First-principles data

With r²SCAN+rVV10, we obtain for an unsupported (-101) nanosheet comprising 8 cationic layers of m-HfO2 (P21/c) (H2O coverage of 2 per 35 Å² on each side) (remark: not checked against measurements) a mean cation Bader charge in cation layer 1 (counted from the surface, mean of both faces) of 2.65 e, a mean cation Bader charge in cation layer 2 (counted from the surface, mean of both faces) of 2.65 e, a mean cation Bader charge in cation layer 3 (counted from the surface, mean of both faces) of 2.65 e and a mean cation Bader charge in cation layer 4 (counted from the surface, mean of both faces) of 2.65 e. With r²SCAN+rVV10, we obtain for an unsupported (110) nanosheet comprising 8 cationic layers of m-ZrO2 (P21/c) (lattice relaxed parallel to the surface, original as-cut areas, both faces bare) (remark: not checked against measurements) a mean cation Bader charge in cation layer 1 (counted from the surface, mean of both faces) of 2.60 e, a mean cation Bader charge in cation layer 2 (counted from the surface, mean of both faces) of 2.65 e, a mean cation Bader charge in cation layer 3 (counted from the surface, mean of both faces) of 2.67 e and a mean cation Bader charge in cation layer 4 (counted from the surface, mean of both faces) of 2.67 e. Calculations on a free-standing Hf0.5Zr0.5O2 slab (parent phase: polar orthorhombic Pca21, orientation: (001), cation layers: 6) (polar axis c, Hf and Zr in alternate planes, with 1 × (O²⁻ added on the positive face and O²⁻ taken off on the negative face) per 26 Å² cell, faces named by its polarization as cut) with r²SCAN+rVV10 (remark: not checked against measurements; the film left that phase as it relaxed, and what it became depends on the search) yield a mean cation Bader charge in cation layer 1 (counted from the polarization's positive face) of 2.60 e, a mean cation Bader charge in cation layer 2 (counted from the polarization's positive face) of 2.66 e, a mean cation Bader charge in cation layer 3 (counted from the polarization's positive face) of 2.66 e, a mean cation Bader charge in cation layer 4 (counted from the polarization's positive face) of 2.66 e, a mean cation Bader charge in cation layer 5 (counted from the polarization's positive face) of 2.66 e and a mean cation Bader charge in cation layer 6 (counted from the polarization's positive face) of 2.60 e. With r²SCAN+rVV10, we obtain for a free-standing (110) film of 4 cation layers cut from rutile (P42/mnm) TiO2 (bare) (remark: not checked against measurements) a mean cation Bader charge in cation layer 1 (counted from the surface, mean of both faces) of 2.31 e and a mean cation Bader charge in cation layer 2 (counted from the surface, mean of both faces) of 2.34 e. With r²SCAN+rVV10, we obtain for a freestanding AlN thin film with (11-20) orientation and 10 cation layers derived from the wurtzite structure (P63mc) (HF coverage of 3 per 27 Å² on each side) (remark: not checked against measurements) a mean cation Bader charge in cation layer 1 (counted from the surface, mean of both faces) of 2.46 e, a mean cation Bader charge in cation layer 2 (counted from the surface, mean of both faces) of 2.42 e, a mean cation Bader charge in cation layer 3 (counted from the surface, mean of both faces) of 2.42 e, a mean cation Bader charge in cation layer 4 (counted from the surface, mean of both faces) of 2.42 e and a mean cation Bader charge in cation layer 5 (counted from the surface, mean of both faces) of 2.42 e.